Simulation summary

crystal	symmetry	theory	result
K$_2$Fe$_4$Cm$_2$O$_{11}$	Cmmm, orthorhombic	r2SCAN+U	mean Bader charge (K) 0.83 e; mean Bader charge (Fe) 1.89 e; mean Bader charge (Cm) 2.19 e; mean Bader charge (O) -1.24 e
AlGaZnTi	Pmmm, orthorhombic	r²SCAN	interband ε2 (0.5 eV) 12; interband ε2 (0.75 eV) 12; interband ε2 (1 eV) 12; interband ε2 (1.25 eV) 14; interband ε2 (1.5 eV) 18; interband ε2 (2 eV) 21
RuMgRbBr$_6$	P312, trigonal	r2SCAN+rVV10	volume 32 Å³ per atom
PuCoC2	Amm2	r²SCAN	volume 12 Å³ per atom
CuNi$_8$Hf$_3$	R3m, rhombohedral	r²SCAN	volume 13 Å³ per atom
Tl2CaCdF6	P4/mmm	r²SCAN	computed least direct gap 4.65 eV; computed band gap with spin-orbit coupling 4.19 eV
Fe3Sn2S2	R-3m	r²SCAN	states at Fermi level with spin-orbit coupling 0.43 per eV per atom
MoCs$_3$F$_6$	I4/mmm, tetragonal	r2SCAN+U	formation energy -2.9 eV per atom
WZnCa$_2$N$_4$	Pmn2$_1$, orthorhombic	r²SCAN	electron density of states mass 3.1 m_e; effective density of conduction states at 300 K 1.3e+20 per cm³; distance to the next conduction band 0.52 eV; hole mass 5.2 m_e; hole density of states mass 7.6 m_e; effective density of valence states at 300 K 5.2e+20 per cm³
Ni$_2$SbTe	P-6m2, hexagonal	r²SCAN	interband ε2 (0.5 eV) 109; interband ε2 (0.75 eV) 64; interband ε2 (1 eV) 38; interband ε2 (1.25 eV) 29; interband ε2 (1.5 eV) 21; interband ε2 (2 eV) 14
V$_2$Bi$_4$O$_{11}$	P2/c, monoclinic	r²SCAN	formation energy -1.9 eV per atom
CeLiFr$_2$Cl$_6$	Fm-3m, cubic	r2SCAN+U	formation energy -2.4 eV per atom
Cu$_3$Pt$_4$Ti$_2$	C2/m, monoclinic	r²SCAN	mean Bader basin volume (Ti) 8.9 Å³; mean Bader basin volume (Pt) 18.5 Å³; mean Bader basin volume (Cu) 11.4 Å³
IrNi$_6$Fe$_5$	Immm, orthorhombic	r²SCAN	plasma frequency 5.09 eV; rms Fermi velocity 4.31 ×10⁵ m/s; resistivity times mean free path 10.0 ×10⁻¹⁶ Ω m²; lowest plasma frequency 4.87 eV; highest plasma frequency 5.48 eV; resistivity times mean free path along best axis 8.54 ×10⁻¹⁶ Ω m²
RbSr2OsO5	Immm	r²SCAN	Neel temperature 90 K; mean field temperature 599 K; Curie Weiss temperature -547 K; magnon bandwidth 123 meV; fastest magnon speed 72 km/s
Ir$_3$RuBa$_2$O$_{12}$	Cm, monoclinic	r²SCAN	mean Bader charge (Ba) 1.68 e; mean Bader charge (Ru) 2.18 e; mean Bader charge (Ir) 2.10 e; mean Bader charge (O) -0.99 e